A substitutional silver impurity at the potassium site in RhKRb2F6 (space group Fm-3m, no. 225) (1/4 substitution) was studied in DFT (PBEsol), where its substitution energy E_sub equals 4.00 eV. Neutral iron on the tantalum site in FeTa2K3O9 (space group P-3m1, no. 164) (30-atom supercell) was studied in r2SCAN meta-GGA, where its average outward relaxation of the first-neighbor shell around the defect equals 0.014 angstrom and its maximum host-atom displacement equals 0.099 angstrom. Within DFT (PBEsol), Zr3HfO8 (space group P422, no. 89) is found to have a static relative permittivity of 37.6. Within PBEsol+DMFT, a substitutional manganese impurity at the aluminum site (site 1 of 2) in D022 Al3V (with 16.7% manganese) is found to have a highest long-lived on-site d-electron moment in the paramagnetic (PM) phase of 3.081 μ_B and a maximum instantaneous local moment of a d shell of 3.329 μ_B. Within r2SCAN+D3(BJ), an atomically thin sheet of Nb2PdS4Se2 (space group C2/m, no. 12) (2 layers thick) is found to have a DOS within ~0.2 eV of EF of 0.165 states/eV per atom. Within HISS, a (001)-oriented surface of CoY6Br10 (space group P-1, no. 2) (film thickness 8.4 Å) is found to have an EA of 3.34 eV. Neutral boron at an interstitial site in Ga3U (space group Pm-3m, no. 221) (32-atom supercell, U-rich conditions) was studied in PET-OMat-S (machine-learned potential), where its E_form equals 1.38 eV. A neutral Sn vacancy (site 1 of 2) in Sn2F3Cl (space group P213) (24-atom cell) was studied in DFT-LDA, where its calculated largest spacing between adjacent energy levels near the Fermi level equals 2.784 eV and its calculated energy separation between the highest filled and lowest empty states equals 2.784 eV. Neutral copper on the silver site (next to 9 Ag and 3 Cu) in CuAg8 (space group P-31m, no. 162) (27-atom supercell) was studied in r2SCAN meta-GGA (remark: doubtful), where its DOS within ~0.4 eV of EF equals 0.294 states/eV per atom. Within HSE06 hybrid DFT, a (100)-oriented surface of RuLaGe (space group P4/nmm, no. 129) (film thickness 12.9 Å) is found to have a calculated Eg of 0.00 eV. Al3InAs4 (space group P3m1, no. 156) was studied in r2SCAN meta-GGA, where its cell parameter a equals 4.077 angstrom and its length of lattice vector c equals 13.44 angstrom. Within BEEF-vdW, a (110)-oriented surface of Ga2BaSi2 (space group Cmcm, no. 63) (film thickness 11.9 Å) is found to have a calculated Eg of 0.00 eV. Within AM05, GaZn2Y9 (space group Cmmm, no. 65) (remark: doubtful: it includes the strain energy of another functional's geometry) is found to have an excess enthalpy over a mechanical mixture of P4/mmm Y3Zn and P4/mmm Y3Ga of -1.317 meV/atom. Within PET-OMat-S (machine-learned potential), Bi substituting for Cu in CuCr2Se4 (space group I41/amd) (1 in 4) is found to have a substitution energy E_sub of 0.90 eV. The (100) surface of Co2Zn2Ga (space group P4/mbm) (11.8 Å film) was studied in AM05, where its DOS within ~0.2 eV of EF equals 0.646 states/eV per atom, its spin polarization near EF equals -37.68 % and its maximum spin magnetic moment on a single atom equals 1.221 μ_B. SnZn2GeN4 (space group Pc, no. 7) was studied in r2SCAN meta-GGA, where its average distance between Ge and its 4 nearest neighbours equals 1.869 angstrom and its average distance between Sn and its 4 nearest neighbours equals 2.063 angstrom.